First-principles data

alpha-cristobalite SiO2 (101) surface carrying 4.9 × 10¹⁴ single silanols/cm², band of the Si-O stretch of OH bonded to Hf and Si (one mode per cell) at the reacting site after the step Hf-O-H* + GaMe3 → Hf-O-GaMe2* + CH4 (earlier: HfCl4 binds at O-H and loses Cl as HCl, then H2O replaces the grafted group's Cl with OH, releasing HCl (three times)), 1.6 nm² cell
functional: rev-vdW-DF2
remark: the product may have lower forms
average bond length for the stretching mode: 1.683 angstrom